Simulation summary

Crystal  System  Method  Remark  Result
α-cristobalite SiO2(101) with 4.9 single silanols per nm²  band of the symmetric Hf-O stretch of O bonded to two Hf (mixed with the skeletal bend at Hf bonded to three Cl and two O; one mode per cell) at the reacting site after the step Hf-O-H* + HfCl4 → Hf-O-HfCl3* + HCl (earlier: HfCl4 binds at O-H and loses Cl as HCl, then H2O replaces the grafted group's Cl with OH, releasing HCl (three times)), 1.6 nm² cell  DFT-PBEsol  such values missed their lab check in r2SCAN+rVV10; the product may have lower forms; less sure, as it couples to atoms that were held  harmonic vibrational frequency 617 cm⁻¹
solid Ti(C5Me5)2(OtBu)  molecular solid, P21/c, 4 f.u. per primitive cell  r²SCAN-D4//rev-vdW-DF2  the same calculation in rev-vdW-DF2 missed its lab check on differences between like compounds  static sublimation energy without vibrational contributions 108.5 kJ mol⁻¹; molar enthalpy of sublimation at T = 298 K, taken as the electronic sublimation energy minus 2RT 103.6 kJ mol⁻¹; dispersion component (D4) of the static energy of sublimation 80.0 kJ mol⁻¹
gaseous Si(OtBu)  name: (tert-butoxo)silicon  ωB97X-D3(BJ)  -  distance between Si and O 1.635 Å
Si₂H₆ on Ni/Si-terminated NiSi(111) with preadsorbed acac (1.9 nm⁻²)  1.54 nm² cell, acac: acetylacetonate  optB88-vdW//rev-vdW-DF2  the same calculation in rev-vdW-DF2 missed its lab check on clean surfaces; an adsorbed state may be short-lived; the clean surface's cell may differ in width; it binds differently on the clean surface  ΔE_ads relative to the clean surface (positive = weaker adsorption) -0.28 eV
CF₄ adsorbed on Ru(0001)-(2×2)-O with 0.25 ML O in hcp hollows  adsorbed without dissociation, 0.99/nm²  rev-vdW-DF2  not checked against measurements  adsorbate binding energy E_b (more negative = stronger binding) -0.19 eV
amorphous form of Ga₂O₃  Ga atom (bonded to 4 O; 3.03 Å from the defect) at interstitial H (charge -1; as H on metal; nearest metals Ga at 1.5 Å, Ga at 3.0 Å, Ga at 3.1 Å, Ga at 3.1 Å and Ga at 3.2 Å)  HSE06 on r²SCAN geometries  such values missed their lab check; a learned potential made the glass; usually not the lowest form at this charge  ⁷¹Ga quadrupolar coupling constant C_Q -27.2 MHz
W (110), bare  bis(cyclopentadienyl)dimethylhafnium adsorbed on a full inhibitor layer of ethanol (bound by EtOH → C2H5O* + ½ H2; 6.7 per nm²), A = 1.48 nm² per cell  rev-vdW-DF2//r²SCAN+rVV10  not checked against measurements  molecular ΔE_ads (negative for binding) -0.54 eV
a 5-atom Co cluster on Pt(111)  unreacted with the surface  RPBE  the same calculation in r2SCAN+rVV10 missed its lab check  energy of the heaped or upright form less the flat-lying form 0.54 eV
slab model of the monoclinic HfO₂ (001) surface (P21/c, free-standing, 3 cation layers)  zero adsorbate coverage  one-shot HSE06 on r²SCAN+rVV10 orbitals and geometries  not checked against measurements; it may have no barrier to the lower form; only metastable  specific surface energy (mean of both faces) 1.84 J m-2; energy with respect to the bulk monoclinic (P21/c) phase 1007.1 meV per cation
perovskite SrTiO3  (110) film clamped to the lattice of SrVO3, space group Imma, pseudocubic axes a ≤ b  DFT (LDA)  the same calculation in PBEsol on the r2SCAN+rVV10 structure missed its lab check  optical dielectric constant ε_opt (E ∥ a) 6.38; optical dielectric constant along the b axis 6.38; c-axis electronic dielectric constant 6.33
β-Si₃N₄(0001) with 6.0 × 10¹⁴ NH₂/cm² and 6.0 × 10¹⁴ NH/cm²  etch step (*N)2(*NH)Si(CH3) + HF(g) + H2O(g) → (*N)2(*NH)SiF + CH4(g) + H2O(g) (HF replacing CH3, with H2O as the proton's relay), simulation cell of 1.50 nm²  r²SCAN+rVV10  -  new Si-F bond length in the product 1.62 Å
bare TiN(100) surface  (2,4-dimethylpentadienyl)(ethylcyclopentadienyl)ruthenium adsorbed on a full inhibitor layer of butylphosphonic acid (bound by BuPO3H2 → PC4H10O3* + ½ H2; 5.6 per nm²), less one molecule per cell,, A = 1.78 nm² per cell  r²SCAN+rVV10  -  minimum distance between hydrogen atoms of the molecule and hydrogen atoms of the inhibitors 2.20 Å; vertical position of the precursor's Ru atom relative to the topmost non-hydrogen atom of the unperturbed layer, positive above 2.9 Å; net Bader charge of the adsorbed molecule 0.00 e